AlN2Sc3 [#194] by r²SCAN with the coupling to phonons -> Sommerfeld coefficient γ in r2SCAN, with any correction for spin-orbit coupling 7.48 mJ/(mol K²)
BC3Sc2Zr [#123], spin-orbit: if heavy by r²SCAN with the coupling to phonons -> Sommerfeld coefficient γ in r2SCAN, with any correction for spin-orbit coupling 5.67 mJ/(mol K²)
Ag3Al4Ga2 [#164], spin-orbit: if heavy by r²SCAN with the coupling to phonons -> Sommerfeld coefficient γ in r2SCAN, with any correction for spin-orbit coupling 7.86 mJ/(mol K²)
CN2Nb2Sc [#164], spin-orbit: if heavy by r²SCAN with the coupling to phonons -> Sommerfeld coefficient γ in r2SCAN, with any correction for spin-orbit coupling 6.60 mJ/(mol K²)
N8ScZr6 [#225] by r²SCAN with the coupling to phonons -> Sommerfeld coefficient γ in r2SCAN, with any correction for spin-orbit coupling 8.08 mJ/(mol K²)
Be2C2Nb [#164], spin-orbit: if heavy by r²SCAN with the coupling to phonons -> Sommerfeld coefficient γ in r2SCAN, with any correction for spin-orbit coupling 4.08 mJ/(mol K²)
CN2OSc4 [#123], spin-orbit: if heavy by r²SCAN with the coupling to phonons -> Sommerfeld coefficient γ in r2SCAN, with any correction for spin-orbit coupling 2.66 mJ/(mol K²)
ScBeSi [P63/mmc], spin-orbit: if heavy by r²SCAN with the coupling to phonons -> Sommerfeld coefficient γ in r2SCAN, with any correction for spin-orbit coupling 3.81 mJ/(mol K²)